DFT results

Task: estimate the PBE+D3(BJ) result for NbWSSe3 (space group P3m1).
Answer: mean atomic volume 20 Å3/atom

Task: estimate the PET-OMat-S (machine-learned potential) result for Sc2YAl3N6 (space group C2/m).
Answer: mean atomic volume 11 Å3/atom

Q: What does PBEsol give for TaO2F (space group P4/mmm)?
A: The mean atomic volume is 15 Å3/atom.

Q: What does PET-OMat-S (machine-learned potential) give for CuCoPtNi (space group Pmmm) (biaxially strained by -1.5% in the (100) plane)?
A: The mean atomic volume is 12 Å3/atom.